crystal & symmetry & system & experimental value & theory & remark & result \\
\hline
SnSiGe2 & I-42d & (110) surface, 10.3 Å film, hydrogen-capped & - & PBE+D3 & - & ionization energy 4.48 eV \\
tetragonal ZnRuFeGe & I4/mmm & - & - & DFT-PBEsol & doubtful: it includes the strain energy of another functional's geometry & formation energy -0.04 eV/atom \\
Mn2CoO3 & Immm & (001) surface, 13.4 Å film & - & PET-OMat-S (machine-learned potential) & - & surface energy 1.19 J/m2 \\
WZ InP (101̄0) surface & - & 3.6 Å slab & InP (F-43m): surface energy = 0.86 J/m² ((110) face, fracture surface energy) & DFT-PBEsol & - & surface energy 0.51 J/m2 \\
GeBi₂Te₄ & - & cadmium substitutional on bismuth (site 2 of 2) in a sheet, sublattice concentration 1/8 & - & DFT (r2SCAN) & doubtful & work function 5.14 eV \\
half-Heusler PdScSb & F4̄3m & titanium substitutional on scandium, sublattice concentration 1/8 & - & optB88-vdW & - & calculated gap between filled and empty levels 0.000 eV \\
tetragonal Pd₅Ti₃ & P4/mmm & magnesium substitutional on titanium (next to 10 Pd and 4 Ti), sublattice concentration 1/12 & - & AM05 & doubtful: it includes the strain energy of another functional's geometry & substitution energy 0.78 eV \\
rhombohedral InTlLi₅ & R3m & cadmium substitutional on thallium, sublattice concentration 1/4 & - & DFT-PBE & - & density of states within about 0.4 eV of the Fermi level 0.356 states/eV per atom \\
monoclinic GaAlIn₆N₈ & Cm & - & - & PW91 & doubtful & hole mass (harmonic mean over directions) 0.711 m_e \\
rutile TiO₂ & P4₂/mnm & indium substitutional on titanium, (001)-oriented, in-plane biaxial strain of +1.2%, 1 of 8 sites doped & - & DFT-PBEsol & - & lattice constant a 4.649 Å; lattice constant c 2.982 Å; mean distance from the doped site to its 6 nearest neighbours 2.130 Å; change in volume per atom 2.091 % \\
rhombohedral Hg₂Cd₂SeTe₃ (112̄0) surface & R3m & 11.6 Å slab & - & PBE+D3(BJ) & doubtful: it includes the strain energy of another functional's geometry & surface energy 0.32 J/m2 \\
hcp Au & P63/mmc & Cd substituting for Au, 1 in 36 & - & DFT-PBE & - & lattice constant a 2.908 Å; lattice constant c 4.929 Å; mean distance from the doped site to its 12 nearest neighbours 2.951 Å; change in volume per atom 0.367 % \\